{"formula": "AgAlS2", "sg": "Pna21", "case": "(010) surface, 15.7 Å film", "xc": "r2SCAN", "electron affinity [eV]": 3.7}